DFT results

Within r2SCAN, the Mn-Pt-Au compound MnPt2Au [P4/mmm] (remark: metallic, and in good metals electrons carry most of the heat) is found to have a B/G ratio of 2.85, a longitudinal elastic wave velocity (v_l) of 4.10 km/s, a transverse wave speed c_T of 2.00 km/s, a mean sound speed of 2.25 km/s, a Debye temperature T_D of 268 K and a minimum lattice thermal conductivity of 0.72 W/(m K).